{"formula": "ScHfPd2", "sg": "P4/mmm", "xc": "DFT (r2SCAN)", "G-modulus [GPa]": 35.2, "elastic modulus (E) [GPa]": 97.5, "Poisson coefficient": 0.38, "volumetric mass density [g/cc]": 10, "bulk modulus (K) [GPa]": 141, "elastic anisotropy (universal index)": 0.46}
{"formula": "monoclinic Sr₂In₂Ge₃", "sg": "C2/m, no. 12", "xc": "DFT (r2SCAN)", "G-modulus [GPa]": 26.9, "elastic modulus (E) [GPa]": 67.2, "Poisson coefficient": 0.25, "volumetric mass density [g/cc]": 5.35, "bulk modulus (K) [GPa]": 44.3, "elastic anisotropy (universal index)": 0.30}
{"formula": "monoclinic Co₃CrO₈", "sg": "C2/m, no. 12", "xc": "r2SCAN+U+rVV10", "G-modulus [GPa]": 40.1, "elastic modulus (E) [GPa]": 103, "Poisson coefficient": 0.28, "volumetric mass density [g/cc]": 4.90, "bulk modulus (K) [GPa]": 47.7, "elastic anisotropy (universal index)": 11}
{"formula": "tetragonal Sr₅MgGa₄", "sg": "P4/mmm, no. 123", "xc": "DFT (r2SCAN)", "G-modulus [GPa]": 21.1, "elastic modulus (E) [GPa]": 51.2, "Poisson coefficient": 0.21, "volumetric mass density [g/cc]": 4.02, "bulk modulus (K) [GPa]": 29.8, "elastic anisotropy (universal index)": 1.0}
{"formula": "Ce3ThO8", "sg": "Pm-3m", "xc": "DFT (r2SCAN)", "G-modulus [GPa]": 79.8, "elastic modulus (E) [GPa]": 210, "Poisson coefficient": 0.32, "volumetric mass density [g/cc]": 7.87, "bulk modulus (K) [GPa]": 192, "elastic anisotropy (universal index)": 0.82}
{"formula": "triclinic LiBeBO₃", "sg": "P-1, no. 2", "xc": "DFT (r2SCAN)", "G-modulus [GPa]": 54.0, "elastic modulus (E) [GPa]": 138, "Poisson coefficient": 0.28, "volumetric mass density [g/cc]": 2.46, "bulk modulus (K) [GPa]": 86.8, "elastic anisotropy (universal index)": 3.5}
{"formula": "tetragonal Ba₂SmCu₃O₆", "sg": "P4/mmm, no. 123", "xc": "DFT (r2SCAN)", "G-modulus [GPa]": 46.9, "elastic modulus (E) [GPa]": 122, "Poisson coefficient": 0.31, "volumetric mass density [g/cc]": 6.62, "bulk modulus (K) [GPa]": 97.8, "elastic anisotropy (universal index)": 1.4}
{"formula": "tetragonal Mg₃PN", "sg": "P4/mbm, no. 127", "xc": "DFT (r2SCAN)", "G-modulus [GPa]": 82.5, "elastic modulus (E) [GPa]": 194, "Poisson coefficient": 0.17, "volumetric mass density [g/cc]": 2.73, "bulk modulus (K) [GPa]": 98.8, "elastic anisotropy (universal index)": 0.07}
{"formula": "Ba2LaAg2TaO8", "sg": "P4/mmm", "xc": "DFT (r2SCAN)", "G-modulus [GPa]": 56.3, "elastic modulus (E) [GPa]": 146, "Poisson coefficient": 0.30, "volumetric mass density [g/cc]": 7.54, "bulk modulus (K) [GPa]": 111, "elastic anisotropy (universal index)": 1.5}
{"formula": "orthorhombic Y₂Se", "sg": "Cmcm, no. 63", "xc": "r2SCAN+rVV10", "G-modulus [GPa]": 39.0, "elastic modulus (E) [GPa]": 97.0, "Poisson coefficient": 0.24, "volumetric mass density [g/cc]": 5.15, "bulk modulus (K) [GPa]": 63.1, "elastic anisotropy (universal index)": 0.30}
{"formula": "hexagonal La₂Pd₆Sb₃", "sg": "P-62m, no. 189", "xc": "DFT (r2SCAN)", "G-modulus [GPa]": 27.9, "elastic modulus (E) [GPa]": 76.6, "Poisson coefficient": 0.37, "volumetric mass density [g/cc]": 8.88, "bulk modulus (K) [GPa]": 98.1, "elastic anisotropy (universal index)": 0.16}
{"formula": "tetragonal Ca₂Pt₇InP₃", "sg": "I-4m2, no. 119", "xc": "DFT (r2SCAN)", "G-modulus [GPa]": 51.1, "elastic modulus (E) [GPa]": 139, "Poisson coefficient": 0.36, "volumetric mass density [g/cc]": 12.3, "bulk modulus (K) [GPa]": 163, "elastic anisotropy (universal index)": 0.05}